1. P-doped amorphous SiO2 (PSG) with eight Si atoms for every P atom (simulation cell Si32P4O74), reaction Si-O + HF → Si-F + H-O of one molecule with one Si-O bond, at one 1.62 Å bond picked for a low transition state, with the attacked Si bonded to 4 O, and the leaving O to 2 Si at an angle of 132° to the bond, with the molecule beside it, before it reacts: r2SCAN+rVV10 (remark: the glass is a bond-switching model) internuclear distance r between the attacked silicon and the leaving oxygen 1.62 Å, Si–F distance (attacked atom to the molecule's F) 3.61 Å, distance between the F of the molecule and the transferred H 0.96 Å, distance between the leaving O and the transferred H 2.81 Å
2. a-Al2O3 with an OH site density of 7.2 sites/nm², HfCl4 adsorbed on a full inhibitor layer of butylphosphonic acid (bound by BuPO3H2 + OH* → PC4H10O3* + H2O; 5.4 per nm²), 1.11 nm² cell: transition-state theory on r2SCAN+rVV10 (remark: not checked against measurements; one patch of a glass that a learned potential made; the reference layer relaxed to a lower form; the slab has a lower form; with estimated vibrations) log10 of the rate coefficient for molecular desorption in s⁻¹ at 150 °C 12.9
3. gas-phase reaction Co(CO)3(NO) → Co(CO)2(NO) + CO: a collision-limit estimate on ωB97M(2)//PBE0-D3(BJ) with Lindemann falloff (remark: not checked against measurements; far from the other functionals) log10(k_max / s⁻¹) at 300 °C in 100 Pa N2, with k_max an upper bound on the rate constant -5.6
4. Si3H8(ads) → SiH3SiH2(ads) + SiH3(ads) on PtSi(011) with Si termination, axes b < a < c: optB88-vdW//rev-vdW-DF2 (remark: not checked against measurements) ΔE_rxn (species adsorbed separately) -1.52 eV
5. 4H-CSi (space group P63mc), N in an interstitial position, 4H polytype, charge -1, atom: Si with 1 N at 1.63 Å and 3 C at 1.85 to 1.88 Å, 1.6 Å from the defect: r2SCAN meta-GGA ground-state Bader charge of Si 2.81 e, Si Bader charge variation ΔQ with respect to the perfect lattice 0.08 e
6. amorphous In-Ga oxide (In:Ga = 3:1), O atom (bonded to 3 In at 2.05 to 2.08 Å), defect-free, quenched sample 3: r2SCAN with semicore states (remark: such values missed their lab check; a learned potential made the glass) ¹⁷O quadrupolar coupling constant C_Q 5.15 MHz
7. pair of neutral K and Y atoms in vacuum, lowest electronic state found, relative to the separate atoms: scalar-relativistic Hartree-Fock (remark: not checked against measurements) pair potential V(r) at r = 1.2 Å 71.36 eV, pair potential V(r) at r = 1.3 Å 51.11 eV, pair potential V(r) at r = 1.4 Å 37.07 eV, pair potential V(r) at r = 1.5 Å 27.21 eV, pair potential V(r) at r = 1.6 Å 20.14 eV, pair potential V(r) at r = 1.8 Å 11.18 eV
8. atomic Cl adsorbed on bare rutile GeO2(110), coverage 0.93 per nm²: r2SCAN+rVV10 substrate deformation energy E_def,sub 0.91 eV, interaction energy between the deformed adsorbate and the deformed surface -2.12 eV, nonlocal correlation contribution to the adsorption energy (dispersion) -0.19 eV, change in vibrational zero-point energy (ZPE) due to adsorption 0.03 eV, highest harmonic ν̃ of the adsorbate 286 1/cm